First-principles data

| crystal | symmetry | functional | X-ray linear dichroism (XLD) at the fluorine K edge [Mb] | BSE core-exciton binding energy of the first F K-edge peak [eV] |
|---|---|---|---|---|
| NF$_3$ | R3m | BSE on r²SCAN | 3.19 | 8.8 |
| ClO$_3$F | R3m | BSE on r²SCAN | 11.19 | 6.9 |
| NO$_2$F | Cmcm | BSE on r²SCAN | 11.19 | 6.3 |
| OF | C2/c | BSE on r²SCAN | 6.36 | 6.0 |
| NOF$_3$ | R3m | BSE on r²SCAN | 3.22 | 7.5 |
| CF$_4$ | I$\bar{4}$3m | BSE on r²SCAN | 0.00 | 5.6 |
| GaPO$_3$ClF | P3 | BSE on r²SCAN | 4.39 | 2.4 |